compound; case; functional; remark; wave number (harmonic) [cm⁻¹]
amorphous SiO2 with 4.1 OH per nm²; "loss peak (mostly the O-H stretch of hydrogen-bonded OH bonded to Si; the higher in wavenumber of 2 such) in the infrared difference spectrum (after less before, reacting groups only, field normal to the surface, 20 cm-1 line width) of the step O-H* + O-Hf(C5H5)(NMe2)2* → (O)2Hf(C5H5)(NMe2)* + HNMe2 (earlier: HfCp(NMe2)3 binds at O-H and loses NMe2 as HNMe2), 1.5 nm² cell"; r2SCAN+rVV10; "such values missed their lab check in r2SCAN+rVV10; one small patch, and a learned potential made the glass; the product may have lower forms"; 3534